Calculated properties

crystal & space group & system & theory & result \\
\hline
SrB2ZrS3O3 & P1 & - & PBE0-1/3 & wavenumber of the lowest-lying optical phonon at the Brillouin zone centre (negative if imaginary) 80.74 cm-1 \\
Li2Cu3Ni3 & Fmmm & - & PET-OMat-S (machine-learned potential) & bulk elastic modulus 117 GPa \\
NbCr$_3$C$_4$ & Pm-3m, #221 & - & hybrid DFT (HSE06) & formation energy from the elements 0.1 eV atom⁻¹ \\
Cd$_2$AlNO$_2$ & Cmc2$_1$, #36 & - & r2SCAN+D3(BJ) & formation energy from the elements -1.4 eV atom⁻¹ \\
Ti$_2$RuZn & P4/mmm, #123 & - & hybrid DFT (HSE06) & elastic Debye temperature θ$_D$ 481.8 K \\
Mg2Cd2Se2TeS & P1 & - & hybrid DFT (HSE06) & V/N 28 Å3/atom \\
paramontroseite VO$_2$ & - & +2% biaxial strain in the (001) plane, other dimensions held & DFT (LDA) & electronic density of states near the Fermi level (within about 0.4 eV) 0.591 states/eV per atom; spin polarisation near the Fermi level 89.71 %; largest atomic spin magnetic moment 1.140 μB \\
Si4C3Ge & I-42m & +0.5% uniaxial strain along [110] & DFT (r2SCAN) & V/N 13 Å3/atom \\